Calculated properties

SCAN gives triclinic CaGe2O5 an onset of strong absorption (10 per μm) of 4.975 eV, a reflectance at 589 nm of 9.867 %, a refractive index at 589 nm of 1.916, an extinction coefficient at 589 nm of 0.000, a refractive index at 193 nm of 2.179 and an extinction coefficient at 193 nm of 0.378.
sX-LDA gives FeMoO4Cl (space group P4/nmm) a calculated smallest direct gap of 3.954 eV and a largest spin moment on one atom of 4.517 μB.
GGA-PBEsol predicts that B2 RuGa (space group Pm-3m) (+0.75% biaxial strain in the (001) plane) has a lowest optical phonon at the zone centre (negative if imaginary) of 217.2 cm⁻¹.
PBEsol+D3 predicts that Ge3As2Sb (space group C2/m) (remark: doubtful: it relaxed to a cell whose proportions differ from the given one's by over 8%) has a volume of 23.9 Å³ per atom.
PET-OMat-S (machine-learned potential) predicts that Be5Fe (space group F-43m) (-1.5% uniaxial strain along [001]) has a volume of 8.2 Å³ per atom.
r2SCAN meta-GGA predicts that SnFeH (space group Pmma) has a density of states within about 0.2 eV of the Fermi level of 0.439 states/eV per atom, a spin polarisation near the Fermi level of -28.67 % and a largest spin moment on one atom of 1.984 μB.
PBEsol+SOC gives Pr2ZnSi (space group P4/mmm) a largest spin moment on one atom of 1.915 μB and a largest orbital moment on one atom, in size of 1.506 μB.
HISS predicts that UAl2 (space group Fd-3m) (+1% [001] uniaxial strain) has a net moment of 1.06 μB per atom.
r2SCAN+rVV10 gives ScPd6Sn2 (space group P-62m) an energy of formation of -0.64 eV per atom.
AM05 predicts that Cr3Au (space group Pm-3n) has an energy of formation of 0.30 eV per atom.
HSE06+BSE predicts that SrCaCr2O8 (space group I-4m2) has a binding energy of the lowest direct exciton of 2.429 eV and an energy of the lowest bright exciton of 2.157 eV.
GGA-PBEsol predicts that BeHgZn2S4 (space group R3m) has a lattice constant a of 3.764 Å, a lattice constant c of 37.77 Å, a density of 5.037 g/cm³ and a mean distance to the nearest neighbour of 2.256 Å.